Calculated properties

Q: What does LDA give for BaPt2B2 (space group I4/mmm, #139)?
A: The average volume per atom is 16.8 Å3/atom.

Q: What does HSE06+D3 give for YAlCl6 (space group C2, #5) (ε_biax = -1% in the (001) plane)?
A: The average volume per atom is 26.7 Å3/atom.